Computed values

TiV2AlC2 [P6_3/mmc] was studied in r2SCAN meta-GGA, where its ΔH_f equals -0.73 eV atom⁻¹.
corundum-type Mg4Ta2O9 [P-3c1] was studied in r2SCAN meta-GGA, where its B_0 equals 163 GPa.
Within r2SCAN meta-GGA, PbLa10S16 [P-4] is found to have a V/N of 25.0 A^3/atom.
Within HSE06 hybrid DFT, TlBaLaSc2Se2S4 [Cc] (temperature: 300) is found to have a HSE06 κ_ph(300 K) along the crystallographic c axis from the Peierls–Boltzmann equation of 0.72 W/mK.
half-Heusler HfIrBi was studied in r²SCAN+rVV10, where its net magnetization equals 0.00 μB per atom.
Within r²SCANh, Mg2Ga2(CN2)5 [C2/m] is found to have an ion-clamped dielectric constant of 3.68, a frequency of the softest optical mode at the Brillouin-zone center of 98 cm^-1 and a top of the phonon spectrum at Γ with the LO–TO correction applied of 2314 cm^-1.
Within revTPSS, Ag3GaAl5 [P3m1] is found to have a volumetric mass density of 6.00 g/cc and a DOS at E_F of 0.34 per eV per atom.
HgCd2BeTe4 [Pmn2_1] was studied in r²SCAN+rVV10, where its B_0 equals 46 GPa.
Within Boltzmann equation in PET-MAD, on a structure that the potential relaxed and DFT didn't, Ag2ZnSnTe4 [I-4] (temperature: 300) is found to have a mean lattice thermal conductivity κ_L at 300 K (BTE, machine learning potential) of 1.93 W/mK, a largest eigenvalue of the κ_l tensor at 300 K (MLIP + BTE) of 1.97 W/mK, a smallest eigenvalue of κ_lat (ML potential, phonon BTE, T = 300 K) of 1.86 W/mK, a lattice thermal conductivity anisotropy ratio κ_max/κ_min at 300 K (BTE, machine-learned potential) of 1.06, an average isotopically pure lattice thermal conductivity at 300 K (BTE, machine-learning potential) of 1.94 W/mK and a mode-averaged relative phonon linewidth ⟨Γ/ω⟩ (MLFF + BTE, 300 K) of 3.18 %.
Within DD-r²SCANH with spin-orbit coupling, CuHg2AlS4 [I-4] is found to have a lowest direct band-to-band transition energy minus band gap in DD-r2SCANH of 0.00 eV.
ScFeRh2 [P4/mmm] was studied in r2SCAN meta-GGA (remark: the magnetic order is undecided), where its max. atomic moment equals 3.48 μ_B, its μ_0M equals 0.00 T, its modulus of the electron spin polarization P(E_F) equals 0.00 % and its lowest energy among non-FM spin configurations, referenced to FM equals 0.0 meV per magnetic atom.
Cu2Ti3Nb2O12 [C2] was studied in HSE06 hybrid DFT, where its computed electronic band gap equals 2.01 eV.
Within r2SCAN meta-GGA, CsTlBa2V2O8 [P2_1] is found to have a shear elastic modulus of 24 GPa and a Young's modulus of 61 GPa.
kesterite-type Cu2ZnSiTe4 was studied in r²SCAN+rVV10, where its net magnetization equals 0.00 μB per atom.
Within r2SCAN meta-GGA, NdZn2GaGe [I4mm] (remark: 4f moments left out) is found to have a net magnetization of 0.00 μB per atom.
Within r2SCAN meta-GGA, Mg3Zr9C2N10 [Cmmm] is found to have a computed electronic band gap of 0.00 eV.
Within Eliashberg theory (on r²SCAN's linear response, with PBEsol's spin-orbit correction), MgHf3N [Cmcm] is found to have a Sommerfeld constant from r2SCAN with any spin-orbit coupling correction included of 8.24 mJ/(mol K²), a r2SCAN superconducting critical temperature from the anisotropic Eliashberg equations with any spin–orbit coupling (SOC) correction applied of 0.3 K, an electron-phonon coupling constant of 0.38, a r2SCAN superconducting transition temperature from isotropic Eliashberg theory including any spin-orbit correction of 0.2 K, a clean-limit λ_L (r2SCAN, SOC-corrected where applicable) of 76 nm and a r2SCAN superconducting coherence length in the clean limit, including any spin-orbit correction of 1764 nm.
The (11-20) surface of trifluoramine (NF3) [P-3] was studied in r²SCAN+rVV10 (remark: perhaps lowered by a distortion), where its surface energy σ equals 0.08 J m-2.
Within r²SCAN with the coupling to phonons, Sc3BN [R-3m] (spin-orbit: if heavy) is found to have a Sommerfeld constant from r2SCAN with any spin-orbit coupling correction included of 10.93 mJ/(mol K²).
Within r2SCAN meta-GGA, Cs2NaP3O9 [R3] is found to have a shear elastic modulus of 11 GPa and a Young's modulus of 29 GPa.
the (11-21) Zr6RuAl2 surface [P-62m] was studied in r2SCAN meta-GGA, where its surface energy σ equals 1.75 J m-2.
Within r2SCAN meta-GGA, ordered ZnSe0.25S0.75 [P6_3mc] is found to have a B_0 of 74 GPa.
Within r2SCAN meta-GGA, Sr2PbNbO6 [P2_1/c] is found to have a V/N of 14.5 A^3/atom.
Within r2SCAN meta-GGA, CaPt2AuB [P4/nmm] is found to have a ρ_ph(300 K) along the best-conducting direction (r2SCAN) of 15.80 μΩ·cm.